Calculated properties

PET-MAD-S 1.6 (machine-learned potential) gives CdIrAlSn in Cmc21, No. 36 a Hill shear modulus of 39.21 GPa, a Young's modulus (Voigt–Reuss–Hill average) of 104.4 GPa, a frequency of the highest optical mode at Γ in the computed cell of 263.5 cm-1, a mixing enthalpy with respect to Cmcm CdIrSn2 and Cmcm CdIrAl2 of -0.135 meV per atom, a ν_VRH of 0.332 and an aggregate compressional wave velocity VP of 3.956 km s⁻¹.

PET-OMAD-S (machine-learned potential) predicts that Zr2TaRh in P4/mmm, No. 123 has a Hill shear modulus of 40.04 GPa, a Young's modulus (Voigt–Reuss–Hill average) of 109.8 GPa, an elastic stiffness constant C11 of 182.1 GPa, an elastic stiffness constant C12 of 149.3 GPa, an elastic stiffness constant C13 of 106.4 GPa and an elastic stiffness constant C33 of 196.7 GPa.

PET-OMAD-S (machine-learned potential) gives Sc2PdCu in P4/mmm, No. 123 a Hill shear modulus of 41.34 GPa, a Young's modulus (Voigt–Reuss–Hill average) of 109.1 GPa, an elastic stiffness constant C11 of 138.2 GPa, an elastic stiffness constant C12 of 81.56 GPa, an elastic stiffness constant C13 of 81.92 GPa and an elastic stiffness constant C33 of 140.8 GPa.

MACE-MPA-0 (machine-learned potential) gives Hf2ZrSnO8 in P-42m a Hill shear modulus of 41.76 GPa, a Young's modulus (Voigt–Reuss–Hill average) of 117.7 GPa, a frequency of the highest optical mode at Γ in the computed cell of 723.0 cm-1, a mixing enthalpy with respect to P-43m Zr3SnO8 and P-43m Hf3SnO8 of 2.180 meV per atom, a ν_VRH of 0.409 and an aggregate compressional wave velocity VP of 5.686 km s⁻¹.